Q: What does r²SCAN give for orthorhombic niobium vanadium carbide (NbVC₂) (space group Pmmm) (3 + 3 superlattice)?
A: The mean bond length at the V site for 6-fold coordination is 2.130 Å.